| Crystal | Case | Method | Remark | Harmonic frequency [cm-1] |
|---|---|---|---|---|
| α-cristobalite SiO2(101) with 4.9 single silanols per nm² | gain peak (mostly the O-H stretch of OH bonded to Si) in the infrared difference spectrum (after less before, reacting groups only, field normal to the surface, 20 cm-1 line width) of the step O-SiMe3* + Si2Cl6 → O-Si(SiCl3)Cl2* + SiMe3Cl (earlier: SiMe3(NMe2) binds at O-H and loses NMe2 as HNMe2; SiCl3 = trichlorosilyl), 1.6 nm² cell | r2SCAN+rVV10 | such values missed their lab check in r2SCAN+rVV10; the product may have lower forms | 3836 |